Crystal, Space group, System, Method, Remark, Result
Cu₂PbTe₃, Imm2, at 2 GPa, DFT (r2SCAN), -, density of states within about 0.2 eV of the Fermi level 0.480 states/eV per atom; shear modulus (Hill average) 15.04 GPa; Young's modulus (Hill average) 41.44 GPa; Poisson's ratio (Hill average) 0.378; longitudinal speed of sound in a polycrystal 3.322 km/s; transverse speed of sound in a polycrystal 1.473 km/s
CoO₄V, Cmmm, +1% biaxial strain in the (100) plane, DFT-PBEsol, -, "density of states within about 0.2 eV of the Fermi level 0.527 states/eV per atom; energy relative to the unstrained cell 3.325 meV/atom; mean in-plane stress, positive in tension 6.038 GPa"
InPt₂Y₂, Immm, -, DFT-PBEsol, -, density of states within about 0.2 eV of the Fermi level 0.582 states/eV per atom
CrCoPt2, P4/mmm, +3% biaxial strain in the (001) plane, DFT (r2SCAN), -, density of states within about 0.2 eV of the Fermi level 1.137 states/eV per atom; mean Fermi velocity 2.751 10⁵ m/s; spin polarisation near the Fermi level -25.08 %; largest spin moment on one atom 3.128 μB
Al₄CuEu₂Pt, Amm2, -, DFT (r2SCAN), -, density of states within about 0.2 eV of the Fermi level 1.148 states/eV per atom; spin polarisation near the Fermi level 61.98 %; shear modulus (Hill average) 40.62 GPa; Young's modulus (Hill average) 100.1 GPa; largest spin moment on one atom 6.854 μB; Poisson's ratio (Hill average) 0.232
GeV₈, I4/mmm, -, BEEF-vdW, -, density of states within about 0.2 eV of the Fermi level 1.346 states/eV per atom
NbPtS₄, P2/m, -, rev-vdW-DF2, -, density of states within about 0.2 eV of the Fermi level 0.597 states/eV per atom
YMnC, P42/mmc, -, DFT-PBEsol, not the ground state, density of states within about 0.2 eV of the Fermi level 0.815 states/eV per atom; spin polarisation near the Fermi level -24.62 %; shear modulus (Hill average) 69.46 GPa; Young's modulus (Hill average) 172.4 GPa; elastic constant C11 322.2 GPa; elastic constant C12 33.76 GPa